At the transition-state theory on rev-vdW-DF2//r²SCAN+rVV10 (no better than guessing on published processes) level, the initial uptake of (cyclopentadienyl)tris(dimethylamido)hafnium after the inhibitor 1-octanethiol (100 Pa; a layer with a one-molecule gap in each cell wherever it stays) on Cu(111) (clean) vs. a-SiO$_2$ (4.1 OH nm⁻²) (precursor at 10 Pa) (remark: this method missed its lab check on sticking probabilities; first steps on ideal surfaces, not a film's selectivity; one patch of a glass that a learned potential made; the slab has a lower form; this approach missed its lab check on selectivity; uptake on Cu(111) is rough) shows a log10 of the uptake rate on Cu(111) over that on SiO2 (150 °C) of -70.4 and a log10 of the uptake rate on Cu(111) over that on SiO2 (250 °C) of -58.2.